Calculated properties

[DFT (r2SCAN)] InGaZnO4 (space group P2/m), Si on Ga's site next to interstitial O, Ga and Zn ordered in rows, charge +1, on the O site with 1 Ga at 1.94 Å and 3 In at 2.21 to 2.23 Å (remark: such values missed their lab check, which had only other elements): Zn 2p initial-state CLS (binding-energy scale, perfect-crystal reference) of one atom at a distance of 3.1 Å from the defect centre = 0.47 eV, In 3d initial-state CLS (binding-energy scale, perfect-crystal reference) of one atom at a distance of 3.1 Å from the defect centre = 0.32 eV, Ga 2p initial-state CLS (binding-energy scale, perfect-crystal reference) of one atom at a distance of 3.5 Å from the defect centre = 0.45 eV, initial-state In 3d BE shift vs. the perfect crystal (avg. of 2 atoms, 3.5 Å from defect center) = 0.17 eV, initial-state Zn 2p BE shift vs. the perfect crystal (avg. of 2 atoms, 3.8 Å from defect center) = 0.51 eV
[DFT (r2SCAN)] wurtzite ZnO (space group P63mc), Al on Zn's site next to Sn on Zn's site, charge +1 (remark: such values missed their lab check, which had only other elements): Zn 2p initial-state CLS (binding-energy scale, perfect-crystal reference) of one atom at a distance of 2.7 Å from the defect centre = 0.60 eV, initial-state Zn 2p BE shift vs. the perfect crystal (avg. of 2 atoms, 2.9 Å from defect center) = 0.77 eV, average initial-state Zn 2p core-level shift (CLS, binding-energy scale) from pristine bulk for 3 atoms in the shell 4.1 Å from the defect center, lower in value of the shell's 2 environments = 0.53 eV, initial-state Zn 2p core-level shift (CLS, binding-energy scale) from pristine bulk for one atom in the shell 4.1 Å from the defect center, higher in value of the shell's 2 site classes = 0.61 eV, initial-state Zn 2p BE shift vs. the perfect crystal (avg. of 2 atoms, 4.6 Å from defect center) = 0.45 eV